MgMoTe2Br2 in P3m1, trigonal by HSE06 with spin-orbit coupling => calculated E_g 1.02 eV
AlGeS3 in P-31m, trigonal by r2SCAN+D4 => calculated E_g 2.00 eV